{"compound": "MnRuVZn", "space_group": "F4̄3m", "system": "point defect Mo_{Ru}, 1 of 8 replaced", "method": "SevenNet-0 (machine-learned potential)", "substitutional energy [eV]": 0.66}
{"compound": "Al₃GaP₂Sb₂", "space_group": "Amm2", "system": "point defect In_{Ga}, 1 of 4 replaced", "method": "PET-OMat-S (machine-learned potential)", "substitutional energy [eV]": 0.24}
{"compound": "CoPt₇", "space_group": "Fm3̄m", "system": "point defect Cu_{Co}, 1 of 4 replaced", "method": "DFT (r2SCAN)", "remark": "doubtful", "substitutional energy [eV]": -0.07}
{"compound": "Al₂Ir₃Mn", "space_group": "P3̄m1", "system": "point defect Ge_{Al}, 1 of 12 replaced", "method": "hybrid DFT (HSE06)", "remark": "doubtful: it includes the strain energy of another functional's geometry", "substitutional energy [eV]": 1.44}
{"compound": "La₅Ni₂Sb", "space_group": "Fmmm", "system": "point defect Sn_{Sb}, 1 of 4 replaced", "method": "DFT (r2SCAN)", "substitutional energy [eV]": 0.80}
{"compound": "Ba₂HfO₆Y", "space_group": "Fm3̄m", "system": "vanadium substitutional on Hf, 1 of 4 replaced", "method": "hybrid DFT (HSE06)", "remark": "doubtful: the cell isn't fully relaxed", "substitutional energy [eV]": 0.38}
{"compound": "Ge₄Ni₃PdSr₂", "space_group": "C222", "system": "point defect As_{Ge} (site 1 of 3), 1 of 12 replaced", "method": "hybrid DFT (HSE06)", "substitutional energy [eV]": -0.54}
{"compound": "Ge₅SSe₃Te", "space_group": "R3m", "system": "point defect Sn_{Ge} (next to 3 S), 1 of 20 replaced", "method": "DFT (r2SCAN)", "substitutional energy [eV]": -0.53}